First-principles data

Within r2SCAN0, β-B2HfO5 is found to have an ε_s of 10.
Within DFT-r2SCAN, the Cu17Sc2 (11-23) surface in R-3m is found to have a γ_surf of 1.6 J/m2.
ordered W0.5Mo0.5 in Cmmm was studied in DFT-r2SCAN, where its density ρ equals 14.73 g/cm³, its energy above the convex hull of competing phases equals 6 meV per atom, its cohesive energy equals 6.80 eV atom⁻¹ and its D(E_F) equals 0.46 per eV per atom.
HgLa3O2 in C2/m was studied in DFT-r2SCAN, where its bulk elastic modulus equals 43 GPa.